Relaxed structures from a DFT study of these cases:
- tetrakis(dimethylamido)hafnium adsorbed on a full inhibitor layer of (3-aminopropyl)triethoxysilane (bound by APTES + H* → SiC7H18NO2* + C2H6O; 1.7 per nm²) on amorphous HfO2 with 6.7 OH per nm²
- the reaction Hf(NMe2)4 → HfC8H24N4(H)* (in which the surface's O-H bond parts, with what it took from the surface in brackets; Hf(NMe2)4 = tetrakis(dimethylamido)hafnium) at a full inhibitor layer of (3-aminopropyl)triethoxysilane (bound by APTES + H* → SiC7H18NO2* + C2H6O; 1.7 per nm²) on amorphous HfO2 with 6.7 OH per nm²
- the reaction [C7H17NO2Si]H* + Hf(NMe2)4 → [C7H17NO2Si]Hf(NMe2)3* + HNMe2 (Hf(NMe2)4 = tetrakis(dimethylamido)hafnium) at a full inhibitor layer of (3-aminopropyl)triethoxysilane (bound by APTES + H* → SiC7H18NO2* + C2H6O; 1.7 per nm²) on amorphous HfO2 with 6.7 OH per nm²
- the reaction O-H* + Hf(NMe2)4 → O-Hf(NMe2)3* + HNMe2 (Hf(NMe2)4 = tetrakis(dimethylamido)hafnium) at a full inhibitor layer of (3-aminopropyl)triethoxysilane (bound by APTES + H* → SiC7H18NO2* + C2H6O; 1.7 per nm²) on amorphous HfO2 with 6.7 OH per nm²
- tetrakis(dimethylamido)hafnium adsorbed on a full inhibitor layer of (3-aminopropyl)triethoxysilane (bound by APTES + H* → SiC7H18NO2* + C2H6O; 1.7 per nm²), less one molecule per cell, on amorphous HfO2 with 6.7 OH per nm²
- the reaction Hf(NMe2)4 → HfC8H24N4(H)* (in which the surface's O-H bond parts, with what it took from the surface in brackets; Hf(NMe2)4 = tetrakis(dimethylamido)hafnium) at a full inhibitor layer of (3-aminopropyl)triethoxysilane (bound by APTES + H* → SiC7H18NO2* + C2H6O; 1.7 per nm²), less one molecule per cell, on amorphous HfO2 with 6.7 OH per nm²
- the reaction O-H* + Hf(NMe2)4 → O-Hf(NMe2)3* + HNMe2 (Hf(NMe2)4 = tetrakis(dimethylamido)hafnium) at a full inhibitor layer of (3-aminopropyl)triethoxysilane (bound by APTES + H* → SiC7H18NO2* + C2H6O; 1.7 per nm²), less one molecule per cell, on amorphous HfO2 with 6.7 OH per nm²
- the reaction [C7H17NO2Si]H* + Hf(NMe2)4 → [C7H17NO2Si]Hf(NMe2)3* + HNMe2 (Hf(NMe2)4 = tetrakis(dimethylamido)hafnium) at a full inhibitor layer of (3-aminopropyl)triethoxysilane (bound by APTES + H* → SiC7H18NO2* + C2H6O; 1.7 per nm²), less one molecule per cell, on amorphous HfO2 with 6.7 OH per nm²

They can include metastable forms and reference structures, such as a clean host or a free molecule. Learned potentials proposed many of the starting structures, and made any amorphous part.

A slab (C22H72Hf29N6O67Si2), relaxed in r2SCAN+rVV10 with the first 49 atoms held:
198
Lattice="11.0452 0 0 -0.3012 10.8186 0 0 0 35" pbc="T T F"
H 3.936 6.808 6
O 4.147 7.473 6.655
H 0.503 1.544 7.021
H 2.618 3.776 7.005
O 1.034 0.885 7.479
O 1.971 3.436 7.627
H 6.892 8.544 7.691
O 1.544 9.102 7.869
O 9.528 8.735 8.066
Hf 3.057 7.979 8.209
H 4.377 10.627 8.22
O 2.018 6.307 8.3
O 4.565 9.685 8.311
O 6.901 8.257 8.61
Hf -0.088 9.996 8.559
O 10.165 4.413 8.75
Hf 2.333 1.742 8.914
O 4.261 1.958 8.916
Hf 1.026 4.792 8.981
H 6.879 6.044 8.958
O 9.872 0.572 9.287
O 6.962 5.309 9.578
O 7.571 2.533 9.751
Hf 8.725 8.243 9.782
O 1.72 0.124 9.932
Hf 5.617 9.168 10.042
O 1.548 3.061 10.13
Hf 8.717 4.309 10.109
O 3.958 7.954 10.117
Hf 5.618 2.347 10.356
O 9.403 6.454 10.389
O 10.53 9.066 10.431
O 5.564 0.263 10.567
Hf 8.797 1.012 10.78
O 7.66 9.826 10.836
O 0.983 5.385 10.872
O 5.046 4.194 10.951
O 6.887 7.56 10.973
O 9.74 2.813 11.216
Hf 6.206 5.764 11.69
O 1.466 8.172 11.661
Hf 0.733 10.249 11.7
Hf -0.152 6.857 11.828
Hf 0.517 3.438 11.92
O 7.726 4.499 11.956
O 4.279 2.079 12.061
O 6.846 1.814 12.203
Hf 3.387 7.977 12.179
O 5.192 9.052 12.168
O 9.968 0.157 12.242
O 0.984 1.481 12.329
O 4.179 6.111 12.339
O 2.796 10.164 12.539
Hf 5.171 0.295 12.644
O 10.289 5.033 12.586
Hf 4.036 3.994 12.791
O 9.394 8.086 12.786
Hf 7.364 8.732 12.77
O 2.086 3.887 13.151
O 6.729 6.9 13.485
Hf 7.473 3.117 13.613
O 5.781 4.255 13.644
O 6.67 10.473 13.565
O 0.455 9.884 13.71
O 0.381 6.86 13.907
Hf 10.778 1.057 13.955
O 8.853 1.716 14.237
O -0.076 3.152 14.225
O 3.022 8.107 14.237
O 4.377 0.161 14.522
Hf 10.226 5.146 14.564
Hf 10.151 8.567 14.724
Hf 2.226 10.07 14.745
O 8.281 4.693 14.808
O 7.956 8.76 14.852
O 1.578 1.216 15.028
H 5.827 4.834 15.005
O 3.207 5.175 15.012
Hf 1.866 3.31 15.138
O 6.568 1.898 15.171
O 3.896 2.845 15.24
Hf 7.965 0.165 15.265
O 9.668 10.487 15.32
Hf 7.411 6.708 15.382
Hf 1.946 6.788 15.353
O 9.451 6.822 15.63
O 0.744 5.051 15.819
O 5.907 5.274 15.931
O 0.986 8.599 15.855
Hf 4.913 1.294 16.071
O 6.095 10.58 16.652
H 0.324 0.608 16.85
Hf 4.165 4.654 16.818
H 6.009 9.617 16.819
O 2.996 10.644 16.771
H 8.663 4.271 16.944
O 6.636 7.734 16.923
O 3.042 6.504 17.098
H 9.129 2.195 17.216
O 2.331 3.572 17.232
N 8.763 1.242 17.308
H 10.054 4.911 17.485
O 4.934 2.716 17.622
H 1.642 4.138 17.603
H 6.219 7.369 17.714
H 7.895 1.373 17.821
N 9.28 4.309 17.756
H 3.138 7.189 17.782
C 0.124 0.809 17.897
H 9.24 10.239 18.028
H 0.309 1.877 18.059
C 9.707 0.491 18.185
Si 2.511 10.361 18.295
H 4.645 2.555 18.526
H 7.98 5.81 18.569
O 2.738 8.752 18.649
H 6.949 3.514 18.709
O 4.743 5.214 18.666
C 0.747 10.781 18.781
C 8.547 4.917 18.874
H 0.286 9.788 18.876
H 7.377 9.319 19.148
H 9.483 0.7 19.24
H 6.471 1.086 19.211
H 0.415 7.543 19.23
O 3.854 0.369 19.293
H 1.693 6.317 19.307
H 8.531 8.001 19.31
H 5.032 9.716 19.303
C 7.6 3.906 19.498
H 2.008 2.699 19.603
H 9.277 5.251 19.621
H 1.077 0.373 19.8
C 1.274 7.192 19.807
O 5.999 7.184 19.788
H 8.195 3.063 19.87
C 2.323 8.277 19.942
C 7.878 8.673 19.87
C 4.667 10.545 19.92
Si 5.396 5.665 20.04
H 10.585 2.71 20.064
C 6.064 0.736 20.16
H 3.207 7.88 20.449
H 2.081 4.203 20.548
H 1.94 9.112 20.542
H 8.491 9.29 20.529
C 2.113 3.107 20.618
C 6.738 4.496 20.623
H 6.875 0.298 20.745
H 5.678 1.601 20.702
C 6.859 7.895 20.67
H 0.931 6.88 20.797
H 4.333 10.112 20.872
H 3.113 2.844 20.972
C 10.819 3.032 21.09
H 10.735 4.132 21.103
H 6.224 3.684 21.151
O 4.199 5.711 21.169
H 6.252 8.576 21.282
H 7.384 4.961 21.378
H 7.363 7.205 21.359
H -0.206 9.24 21.376
N 1.09 2.599 21.512
H 10.04 2.638 21.752
H 10.039 10.761 21.777
H 3.852 1.01 22.183
C 10.567 9.904 22.211
C 4.358 6.04 22.537
H 4.444 7.13 22.648
H 4.869 2.299 22.846
H 1.778 8.541 22.757
H 9.847 9.355 22.841
H 5.282 5.597 22.938
H 2.243 5.966 22.905
N 0.672 10.34 22.972
C 4.256 1.423 23.118
Hf 1.344 1.518 23.224
H 3.083 4.442 23.221
C 3.16 5.529 23.307
H 4.934 0.663 23.538
C 1.399 9.222 23.535
N 3.189 1.77 24.029
H 0.474 4.139 24.026
H 2.254 9.574 24.116
H 0.763 8.617 24.201
H 9.794 3.92 24.342
H 3.236 5.793 24.365
N 10.976 2.168 24.526
C 10.801 3.602 24.654
H 8.978 1.66 24.992
H 4.267 3.231 25.111
H 10.165 0.354 25.175
C 10.009 1.427 25.3
C 3.673 2.317 25.273
H -0.101 3.94 25.691
H 4.318 1.603 25.807
H 2.835 2.57 25.924
H 10.083 1.659 26.373

A slab (C22H72Hf29N6O67Si2), relaxed in r2SCAN+rVV10 with the first 49 atoms held:
198
Lattice="11.0452 0 0 -0.3012 10.8186 0 0 0 35" pbc="T T F"
H 3.936 6.808 6
O 4.147 7.473 6.655
H 0.503 1.544 7.021
H 2.618 3.776 7.005
O 1.034 0.885 7.479
O 1.971 3.436 7.627
H 6.892 8.544 7.691
O 1.544 9.102 7.869
O 9.528 8.735 8.066
Hf 3.057 7.979 8.209
H 4.377 10.627 8.22
O 2.018 6.307 8.3
O 4.565 9.685 8.311
O 6.901 8.257 8.61
Hf -0.088 9.996 8.559
O 10.165 4.413 8.75
Hf 2.333 1.742 8.914
O 4.261 1.958 8.916
Hf 1.026 4.792 8.981
H 6.879 6.044 8.958
O 9.872 0.572 9.287
O 6.962 5.309 9.578
O 7.571 2.533 9.751
Hf 8.725 8.243 9.782
O 1.72 0.124 9.932
Hf 5.617 9.168 10.042
O 1.548 3.061 10.13
Hf 8.717 4.309 10.109
O 3.958 7.954 10.117
Hf 5.618 2.347 10.356
O 9.403 6.454 10.389
O 10.53 9.066 10.431
O 5.564 0.263 10.567
Hf 8.797 1.012 10.78
O 7.66 9.826 10.836
O 0.983 5.385 10.872
O 5.046 4.194 10.951
O 6.887 7.56 10.973
O 9.74 2.813 11.216
Hf 6.206 5.764 11.69
O 1.466 8.172 11.661
Hf 0.733 10.249 11.7
Hf -0.152 6.857 11.828
Hf 0.517 3.438 11.92
O 7.726 4.499 11.956
O 4.279 2.079 12.061
O 6.846 1.814 12.203
Hf 3.387 7.977 12.179
O 5.192 9.052 12.168
O 9.966 0.159 12.245
O 0.985 1.48 12.333
O 4.178 6.11 12.341
O 2.794 10.162 12.537
Hf 5.172 0.295 12.64
O 10.288 5.032 12.585
Hf 4.037 3.992 12.797
O 9.393 8.087 12.785
Hf 7.361 8.732 12.772
O 2.085 3.887 13.151
O 6.727 6.902 13.49
Hf 7.475 3.118 13.612
O 5.785 4.255 13.646
O 6.665 10.473 13.57
O 0.456 9.885 13.711
O 0.381 6.862 13.903
Hf 10.777 1.056 13.96
O 8.853 1.715 14.247
O -0.078 3.152 14.224
O 3.026 8.11 14.235
O 4.368 0.169 14.512
Hf 10.227 5.15 14.561
Hf 10.149 8.568 14.72
Hf 2.227 10.068 14.745
O 8.281 4.696 14.803
O 7.958 8.762 14.851
O 1.57 1.214 15.045
H 5.832 4.827 15.013
O 3.207 5.175 15.007
Hf 1.862 3.307 15.136
O 6.572 1.906 15.18
O 3.892 2.85 15.22
Hf 7.965 0.161 15.271
Hf 1.951 6.789 15.349
O 9.671 10.487 15.326
Hf 7.413 6.705 15.39
O 9.453 6.822 15.625
O 0.751 5.054 15.812
O 5.909 5.263 15.942
O 0.991 8.594 15.852
Hf 4.912 1.296 16.058
O 6.079 10.577 16.639
H 8.798 4.183 16.83
Hf 4.159 4.65 16.81
H 5.987 9.619 16.822
O 3.021 10.629 16.774
H 0.284 0.756 16.92
O 6.671 7.727 16.942
O 3.059 6.522 17.082
O 2.325 3.562 17.236
N 8.737 1.175 17.347
H 9.139 2.117 17.295
H 10.172 4.834 17.408
O 4.886 2.681 17.637
H 1.629 4.119 17.607
N 9.392 4.232 17.659
H 3.192 7.202 17.766
H 6.294 7.395 17.768
H 7.866 1.306 17.854
H 9.181 10.107 17.924
C 0.075 0.682 17.985
C 9.647 0.34 18.183
H 0.324 9.446 18.214
Si 2.505 10.331 18.286
H 0.29 1.662 18.422
H 8.058 5.736 18.426
H 4.396 2.52 18.453
H 7.013 3.444 18.505
C 0.665 10.417 18.597
C 8.613 4.839 18.746
O 4.677 5.176 18.681
O 2.967 8.788 18.708
H 9.386 0.448 19.243
O 3.599 0.531 19.327
C 7.653 3.812 19.316
H 5.631 0.901 19.358
H 7.146 9.452 19.377
H 9.307 5.167 19.526
H 2.315 6.266 19.523
H 0.872 7.302 19.486
H 4.882 10.032 19.606
H 8.25 2.959 19.665
H 8.435 8.292 19.682
H 0.52 10.384 19.686
C 4.902 0.243 19.848
H 10.638 3.277 19.79
O 6.035 7.103 19.754
Si 5.458 5.58 20.008
C 1.806 7.096 20.016
C 2.695 8.321 20.043
C 7.621 8.848 20.153
C 6.78 4.342 20.45
H 3.651 8.075 20.512
H 1.108 2.882 20.614
H 0.53 4.559 20.579
H 2.227 9.12 20.631
C 0.21 3.517 20.667
C 6.616 7.908 20.775
H 6.245 3.493 20.897
H 8.046 9.515 20.908
H 2.904 4.423 21.014
H 1.57 6.785 21.037
C 4.924 0.467 21.344
H 9.356 1.642 21.322
H 7.404 4.731 21.267
O 4.476 5.724 21.325
H 5.82 8.468 21.281
H 7.091 7.275 21.534
H 10.554 7.758 21.493
H 4.614 1.486 21.583
H 9.284 6.534 21.562
H 5.935 0.316 21.732
C 3.672 4.636 21.765
N 10.54 3.313 21.908
H 4.284 3.73 21.868
H 3.95 10.594 21.854
H 10.966 1.242 21.955
C 10.117 1.936 22.062
C 9.888 7.216 22.178
H 9.197 7.953 22.617
H 2.433 5.881 23
H 9.69 1.764 23.059
C 3.039 4.98 23.092
H 6.22 3.659 23.24
N 10.622 6.485 23.191
H 7.603 2.578 23.428
H 2.391 4.167 23.427
Hf 10.03 4.555 23.436
H 1.14 7.894 23.398
H 6.468 6.036 23.617
C 7.121 3.468 23.842
N 8.015 4.606 23.828
H 3.804 5.152 23.851
C 0.39 7.36 24.003
H 1.099 2.324 24.255
C 7.322 5.799 24.271
H 7.992 6.663 24.276
H -0.218 8.127 24.508
H 0.92 6.788 24.766
H 6.784 3.226 24.861
N 10.937 3.816 25.098
C 0.838 2.733 25.234
H 6.922 5.682 25.291
H 1.769 3.062 25.72
H 0.429 1.913 25.845
H 9.789 5.14 26.264
C 10.518 4.331 26.387
H 10.045 3.554 27.005
H 0.322 4.736 26.958

A slab (C22H72Hf29N6O67Si2), relaxed in r2SCAN+rVV10 with the first 49 atoms held:
198
Lattice="11.0452 0 0 -0.3012 10.8186 0 0 0 35" pbc="T T F"
H 3.936 6.808 6
O 4.147 7.473 6.655
H 0.503 1.544 7.021
H 2.618 3.776 7.005
O 1.034 0.885 7.479
O 1.971 3.436 7.627
H 6.892 8.544 7.691
O 1.544 9.102 7.869
O 9.528 8.735 8.066
Hf 3.057 7.979 8.209
H 4.377 10.627 8.22
O 2.018 6.307 8.3
O 4.565 9.685 8.311
O 6.901 8.257 8.61
Hf -0.088 9.996 8.559
O 10.165 4.413 8.75
Hf 2.333 1.742 8.914
O 4.261 1.958 8.916
Hf 1.026 4.792 8.981
H 6.879 6.044 8.958
O 9.872 0.572 9.287
O 6.962 5.309 9.578
O 7.571 2.533 9.751
Hf 8.725 8.243 9.782
O 1.72 0.124 9.932
Hf 5.617 9.168 10.042
O 1.548 3.061 10.13
Hf 8.717 4.309 10.109
O 3.958 7.954 10.117
Hf 5.618 2.347 10.356
O 9.403 6.454 10.389
O 10.53 9.066 10.431
O 5.564 0.263 10.567
Hf 8.797 1.012 10.78
O 7.66 9.826 10.836
O 0.983 5.385 10.872
O 5.046 4.194 10.951
O 6.887 7.56 10.973
O 9.74 2.813 11.216
Hf 6.206 5.764 11.69
O 1.466 8.172 11.661
Hf 0.733 10.249 11.7
Hf -0.152 6.857 11.828
Hf 0.517 3.438 11.92
O 7.726 4.499 11.956
O 4.279 2.079 12.061
O 6.846 1.814 12.203
Hf 3.387 7.977 12.179
O 5.192 9.052 12.168
O 9.971 0.161 12.242
O 0.991 1.485 12.336
O 4.182 6.111 12.347
O 2.791 10.163 12.536
Hf 5.175 0.294 12.638
O 10.287 5.035 12.585
Hf 4.042 3.983 12.806
O 9.392 8.089 12.784
Hf 7.36 8.73 12.773
O 2.083 3.92 13.151
O 6.726 6.902 13.491
Hf 7.479 3.124 13.607
O 5.792 4.264 13.648
O 6.667 10.474 13.568
O 0.453 9.887 13.711
O 0.379 6.864 13.907
Hf 10.776 1.058 13.958
O 8.853 1.717 14.245
O -0.076 3.154 14.215
O 3.018 8.111 14.238
O 4.373 0.159 14.507
Hf 10.228 5.15 14.563
Hf 10.143 8.571 14.718
Hf 2.226 10.072 14.741
O 8.283 4.697 14.806
O 7.957 8.762 14.85
O 1.567 1.218 15.045
H 5.832 4.815 15.029
O 3.208 5.2 15.04
O 3.888 2.849 15.142
Hf 1.864 3.31 15.125
O 6.575 1.918 15.173
Hf 7.962 0.166 15.27
O 9.667 10.49 15.324
Hf 7.414 6.702 15.392
Hf 1.938 6.799 15.358
O 9.454 6.823 15.627
O 0.744 5.05 15.821
O 0.986 8.605 15.854
Hf 4.904 1.323 16.03
O 5.912 5.251 15.958
O 6.064 10.597 16.633
Hf 4.149 4.691 16.834
H 5.952 9.645 16.819
O 3.023 10.662 16.764
H 0.268 0.781 16.911
H 8.653 4.184 16.877
O 6.682 7.716 16.944
O 3.029 6.55 17.117
O 2.337 3.557 17.218
H 9.104 2.117 17.322
N 8.721 1.165 17.351
H 10.054 4.795 17.434
O 4.861 2.711 17.611
H 1.633 4.114 17.573
N 9.274 4.194 17.687
H 3.169 7.22 17.805
H 6.339 7.405 17.794
H 7.844 1.267 17.856
H 9.177 10.094 17.9
C 0.064 0.673 17.974
H 0.362 9.441 18.084
C 9.638 0.324 18.172
Si 2.508 10.393 18.278
H 0.282 1.639 18.439
H 4.31 2.504 18.378
C 0.662 10.392 18.542
H 6.926 3.401 18.582
H 8.022 5.699 18.568
O 4.638 5.196 18.722
C 8.552 4.769 18.83
O 3.048 8.899 18.764
H 9.379 0.416 19.234
O 3.529 0.685 19.282
H 0.09 3.529 19.37
C 7.57 3.756 19.394
H 7.165 9.471 19.356
H 5.538 1.097 19.511
H 9.286 5.035 19.597
H 8.48 8.316 19.57
H 0.487 10.279 19.622
H 2.313 6.449 19.656
O 6.106 7.084 19.707
H 0.911 7.54 19.686
H 8.146 2.892 19.754
H 1.785 3.598 19.892
H 4.779 10.254 19.885
C 4.762 0.479 19.981
Si 5.438 5.61 20.035
C 2.802 8.488 20.121
C 7.68 8.847 20.091
C 0.756 3.868 20.178
H 0.695 4.957 20.232
C 1.865 7.303 20.165
C 6.694 4.316 20.518
H 3.762 8.215 20.565
C 6.712 7.876 20.723
H 2.388 9.325 20.699
H 10.782 1.386 20.75
H 8.125 9.494 20.852
H 6.114 3.489 20.951
H 1.47 1.493 21.118
H 1.676 7.01 21.202
H 7.322 4.68 21.343
O 4.507 5.931 21.347
H 5.928 8.41 21.275
C 4.595 0.866 21.433
C 0.473 1.836 21.434
N 0.391 3.286 21.449
H 7.226 7.231 21.446
H 4.255 1.901 21.514
H 9.348 5.977 21.708
H 10.325 7.451 21.674
H 2.878 4.757 21.814
H 3.858 0.228 21.927
H 5.545 0.772 21.966
C 3.85 5.046 22.236
C 9.84 6.726 22.344
H 0.288 1.423 22.435
H 4.437 4.126 22.37
H 8.946 1.64 22.547
H 7.344 2.386 22.514
H 9.045 7.259 22.89
C 8.24 2.234 23.135
Hf 10.766 4.066 23.19
N 10.78 6.097 23.251
H 3.149 6.692 23.412
H 2.438 2.504 23.501
N 8.826 3.493 23.537
C 3.665 5.743 23.565
H 0.916 7.811 23.613
H 6.97 4.496 23.728
H 7.934 1.627 24.003
H 4.633 5.95 24.026
H 3.068 5.133 24.244
C 0.333 7.049 24.155
C 7.888 4.287 24.303
C 2.116 2.549 24.544
H 8.329 5.249 24.582
N 0.925 3.359 24.674
H 10.614 7.588 24.738
H 1.952 1.518 24.895
H 1.005 6.546 24.851
H 2.951 2.957 25.134
H 7.577 3.778 25.229
C 0.479 3.454 26.049
H 10.6 4.038 26.119
H 0.276 2.464 26.488
H 1.23 3.947 26.685

A slab (C14H48Hf28N2O67Si2), relaxed in r2SCAN+rVV10 with the first 49 atoms held:
161
Lattice="11.0452 0 0 -0.3012 10.8186 0 0 0 32.5" pbc="T T F"
H 3.936 6.808 6
O 4.147 7.473 6.655
H 0.503 1.544 7.021
H 2.618 3.776 7.005
O 1.034 0.885 7.479
O 1.971 3.436 7.627
H 6.892 8.544 7.691
O 1.544 9.102 7.869
O 9.528 8.735 8.066
Hf 3.057 7.979 8.209
H 4.377 10.627 8.22
O 2.018 6.307 8.3
O 4.565 9.685 8.312
O 6.901 8.257 8.61
Hf -0.088 9.996 8.559
O 10.165 4.413 8.75
Hf 2.333 1.742 8.914
O 4.261 1.958 8.916
Hf 1.026 4.792 8.981
H 6.879 6.044 8.958
O 9.872 0.572 9.287
O 6.962 5.309 9.578
O 7.571 2.533 9.751
Hf 8.725 8.243 9.782
O 1.72 0.124 9.932
Hf 5.617 9.168 10.042
O 1.548 3.061 10.13
Hf 8.717 4.309 10.109
O 3.958 7.954 10.117
Hf 5.618 2.347 10.356
O 9.403 6.454 10.389
O 10.53 9.066 10.431
O 5.564 0.263 10.567
Hf 8.797 1.012 10.78
O 7.66 9.826 10.836
O 0.983 5.385 10.872
O 5.046 4.194 10.951
O 6.887 7.56 10.973
O 9.74 2.813 11.216
Hf 6.206 5.764 11.69
O 1.466 8.172 11.661
Hf 0.733 10.249 11.7
Hf -0.152 6.857 11.828
Hf 0.517 3.438 11.92
O 7.726 4.499 11.956
O 4.279 2.079 12.061
O 6.846 1.814 12.203
Hf 3.387 7.977 12.179
O 5.192 9.052 12.168
O 9.969 0.16 12.244
O 0.988 1.482 12.335
O 4.18 6.112 12.345
O 2.79 10.162 12.537
Hf 5.178 0.296 12.638
O 10.288 5.034 12.586
Hf 4.041 3.986 12.805
O 9.394 8.09 12.785
Hf 7.362 8.731 12.773
O 2.084 3.908 13.15
O 6.728 6.904 13.491
Hf 7.479 3.124 13.608
O 5.792 4.267 13.643
O 6.669 10.474 13.568
O 0.452 9.887 13.712
O 0.38 6.863 13.906
Hf 10.777 1.057 13.96
O 8.854 1.717 14.24
O -0.076 3.153 14.219
O 3.023 8.11 14.237
O 4.374 0.16 14.506
Hf 10.229 5.149 14.564
Hf 10.147 8.573 14.721
Hf 2.228 10.07 14.739
O 8.284 4.697 14.811
O 7.96 8.765 14.852
O 1.57 1.218 15.045
H 5.832 4.827 15.017
O 3.209 5.191 15.025
Hf 1.864 3.309 15.127
O 6.571 1.915 15.167
O 3.892 2.852 15.164
Hf 7.966 0.168 15.269
O 9.672 10.493 15.337
Hf 7.416 6.705 15.39
Hf 1.943 6.795 15.352
O 9.456 6.824 15.626
O 0.748 5.05 15.818
O 5.91 5.262 15.946
O 0.989 8.6 15.852
Hf 4.906 1.314 16.034
O 6.073 10.594 16.634
Hf 4.154 4.678 16.822
H 5.968 9.641 16.82
O 3.019 10.652 16.757
H 0.256 0.923 16.948
H 8.691 4.264 16.92
O 6.686 7.716 16.95
O 3.037 6.532 17.104
O 2.338 3.556 17.224
N 8.706 1.226 17.329
H 9.092 2.176 17.275
H 10.099 4.854 17.476
O 4.88 2.702 17.615
H 1.635 4.11 17.584
N 9.318 4.252 17.725
H 7.827 1.347 17.824
H 3.16 7.216 17.784
H 6.318 7.385 17.782
H 9.177 10.179 17.927
C 0.046 0.782 18.007
H 0.303 9.54 18.086
C 9.619 0.415 18.184
Si 2.48 10.377 18.263
H 4.376 2.518 18.418
H 0.254 1.733 18.507
C 0.639 10.479 18.545
H 6.949 3.491 18.569
O 4.673 5.194 18.696
H 8.102 5.758 18.655
O 2.914 8.832 18.698
C 8.607 4.806 18.884
H 9.339 0.523 19.239
O 3.586 0.572 19.302
H 5.63 0.875 19.315
C 7.591 3.801 19.401
H 7.136 9.484 19.392
H 2.007 6.389 19.503
H 0.689 7.576 19.529
H 8.436 8.302 19.49
H 4.828 10.032 19.629
H 0.479 10.361 19.626
H 8.136 2.909 19.734
H 9.343 5.023 19.666
C 4.882 0.261 19.831
O 6.064 7.102 19.762
Si 5.426 5.608 20.037
C 1.61 7.262 20.024
C 2.628 8.383 20.036
C 7.685 8.834 20.076
C 6.714 4.347 20.533
H 3.565 8.037 20.478
H 2.262 9.222 20.64
C 6.747 7.863 20.753
H 8.194 9.454 20.818
H 6.165 3.513 20.989
H 1.373 6.966 21.048
H 2.767 4.594 21.128
C 4.912 0.545 21.316
H 7.339 4.747 21.341
O 4.415 5.826 21.319
H 7.306 7.197 21.424
H 6.007 8.393 21.365
H 4.628 1.581 21.511
H 5.917 0.382 21.711
C 3.572 4.809 21.842
H 3.918 10.713 21.853
H 4.14 3.879 21.981
H 2.438 6.188 23.042
C 3.005 5.264 23.166
H 2.341 4.503 23.582
H 3.808 5.453 23.879
